Computed values

formula	symmetry	case	theory	remark	calculated energy band gap [eV]
Sn5STe4	R-3m	-	M08-HX	doubtful	1.96
ZnMg3S3Se	R3m	-	HSE	-	3.31
LiCa2PSe	P4/mmm	-4.5% biaxial strain in the (001) plane, other dimensions held	HSE	-	2.09
ZrTiCu	I4mm	-	HSE	-	0.00